## gaseous [FeBr2]2
PBE0-D3(BJ) results
remark: a ground state's spin is unsure
min. d(Fe-Br) (central atom–ligand): 2.269 angstrom
d_max(Fe-Br), center to ligand: 2.440 angstrom
IAO atomic charge at the Fe center: 1.10 e
Q_Bader of the central Fe: 1.14 e
intramolecular distance between the two central atoms: 3.097 angstrom